When Ti on Si's site next to a vacancy of C in 4H-SiC (P63mc) (4H polytype, charge +2, on the C site with 4 Si at 1.88 to 1.90 Å and the Si site with 4 C at 1.88 to 1.89 Å, atom: Si with 3 C at 1.84 to 1.86 Å, 2.0 Å from the defect) is calculated with r2SCAN meta-GGA (remark: the vacancy's electrons may be shared out unevenly), the ground-state q_Bader(Si) is 2.14 e and the change in Si Bader charge relative to the perfect crystal is -0.59 e.

When the (Hf_Al + B_Al) complex in aluminum nitride (AlN) (charge 0, spin 1/2, about C1 symmetry, nucleus: N with 4 Al at 1.89 to 1.92 Å, 3.54 Å from the atom with the most spin) is calculated with HSE06 hybrid DFT, the principal component of A(¹⁴N) with the smallest absolute value is 20.7 MHz, the principal component of A(¹⁴N) with the second-largest magnitude is 20.8 MHz, the largest-magnitude principal value of the ¹⁴N hyperfine tensor is 24.4 MHz and the core spin-polarisation contribution to the ¹⁴N Fermi contact term is -0.69 MHz.

We ran HSE06 on r²SCAN geometries on an In atom (with a share of the trapped electrons; neighbours O at 2.17, 2.23, 2.31 and 2.34 Å; nearest metal Ga at 2.76 Å; 1.94 Å from the defect) at an O vacancy holding one H (charge -1; as H on metal; the missing O was bonded to 1 In and 2 Ga; nearest metals Ga at 1.7 Å, Ga at 1.9 Å, In at 1.9 Å, In at 3.2 Å and In at 3.3 Å) in amorphous In-Ga oxide (In:Ga = 2:1) (remark: such values missed their lab check, which had only other elements; a learned potential made the glass; it may ionize in a larger cell; metals trap two of the electrons, and in HSE06 such forms are almost never as stable as charge +1; the sign means little, as η is near 1) and found that its ¹¹⁵In NMR quadrupolar coupling parameter C_Q is -235 MHz and its asymmetry parameter of the nuclear quadrupole interaction is 0.92.

When a near-interface Si dangling bond backbonded to 2 Si + 1 O, SiO₂ on Si(001), model 3 (0.7 Å into the Si from interface 2, total charge -1, reaction: Si-H → bare Si + H in a nearby bond) is calculated with r2SCAN meta-GGA (remark: one path at one site in one model; more than one step, with one saddle converged; the products have a lower arrangement; only H's modes are counted, with one too many at the saddle; the same calculation in HSE06 missed its lab check), the ZPE(TS) − ZPE(initial state), H isotope is -0.018 eV, the forward-barrier shift from zero-point motion with deuterium is -0.013 eV, the zero-point energy correction to the reverse barrier for hydrogen is -0.005 eV, the zero-point vibrational energy correction to the reverse activation barrier, deuterium isotope is -0.003 eV, the zero-point energy correction to the reaction energy, with hydrogen is -0.013 eV and the ZPE(final state) − ZPE(initial state), D isotope is -0.010 eV.

When Au on W's site in amorphous Ta40W35Si25 (mean over sites) is calculated with PBEsol on r²SCAN geometries (remark: not checked against measurements; a learned potential made the glass; only 2 sites gave a value), the substitution energy relative to bulk Au and bulk W is 0.23 eV.

When vacancy-mediated migration of calcium in ruthenium monosilicide (RuSi) (#221) (Ru-substitutional, in a pair with V_Ru, rich limits at Δμ_i = 0 or zero vacancy formation energy, whichever is reached first, without other compounds) is calculated with optB86b-vdW on r²SCAN geometries (remark: the same calculation in r2SCAN missed its lab check; may not be converged with the cell's size; an upper bound; diffusion in real samples may be far faster), the activation energy of diffusion with equilibrium vacancies, Ru-rich is 4.26 eV and the activation energy of diffusion with equilibrium vacancies, Si-rich is 3.66 eV.

When the elementary step Ir(CH₂CHCH₂)(CO)₃* + * → Ir(CH₂CHCH₂)(CO)₂* + CO* on Ir(100) is calculated with harmonic transition-state theory on r²SCAN+rVV10//rev-vdW-DF2 (remark: the same calculation in rev-vdW-DF2 missed its lab check on barriers; it probably has a faster way to split), the log10 of the forward rate constant in s⁻¹ at 200 °C is 12.5, the log10 of the forward rate constant in s⁻¹ at 300 °C is 12.6, the log10 of the forward rate constant in s⁻¹ at 400 °C is 12.7, the log10 of the site-normalized backward rate constant in s⁻¹ at unit coverages, 300 °C is 7.3 and the log10 of the reaction probability per incident gas molecule at 300 °C is 0.0.

We ran harmonic transition-state theory on r²SCAN+rVV10//rev-vdW-DF2 on the reaction Si2Cl6* → SiCl2SiCl3* + Cl* on Co/Si-terminated CoSi(100) precovered with 1.9 (EtCp) per nm² (1.56 nm² cell) (remark: the same calculation in rev-vdW-DF2 missed its lab check on clean surfaces' barriers; the slab's lower magnetic state isn't used; may be too fast, as any rise to the separated fragments isn't counted) and found that its log10 of the forward rate constant in s⁻¹ at 200 °C is 11.2, its log10 of the forward rate constant in s⁻¹ at 300 °C is 11.5, its log10 of the forward rate constant in s⁻¹ at 400 °C is 11.7 and its log10 of the reactive uptake coefficient at 300 °C, excluding site blocking by the layer is 0.0.

We ran HSE06 ΔSCF on r²SCAN geometries on an In atom (neighbours O at 2.05, 2.07, 2.17, 2.28, 2.35 and 2.47 Å; nearest metal Zn at 3.18 Å) in amorphous indium zinc oxide with an atomic In:Zn ratio of 1:3 (pristine, quenched model 5) (remark: not checked against measurements; a learned potential made the glass) and found that its XPS chemical shift ΔE_b of the In 3d level relative to its mean in the defect-free film is -0.02 eV.

We ran r2SCAN meta-GGA on an added argon atom in amorphous W₂N (average over structural models, each at its lowest-energy site) (remark: a most stable site has a host atom moved to another place, and a lower one may have been missed; a learned potential made the glass) and found that its closest host-atom distance from Ar is 2.59 Å and its number of nearest neighbors of Ar is 12.3.

When the V_Al–P complex in platinum dialuminide (PtAl₂) (#225) (P coordination: 4 Pt + 6 Al) is calculated with r²SCAN+rVV10 on rescaled r²SCAN geometries (remark: not checked against measurements; the lowest interstitial has a host atom off its site, which may take a high barrier to reach; in the undisturbed crystal it would dissolve less, bind to vacancies much more strongly and perhaps move faster), the binding energy of interstitial phosphorus to the vacancy excluding ZPE (positive for attraction) is 1.61 eV and the P–vacancy binding energy (relative to interstitial P, positive for attraction, with r2SCAN ZPE correction) is 1.60 eV.

We ran r²SCAN+rVV10 on the band of the twist of CH2 bonded to C and two Ru (one mode per cell) at the reacting site after the step Et* → CH2=CH2* + H* (earlier: Et is adsorbed alone) on bare Ru(0001) surface (lateral cell size 1.0 nm²) (remark: not checked against measurements; the product may have lower forms) and found that its surface-normal component of the infrared intensity per cell is 2.2 km/mol.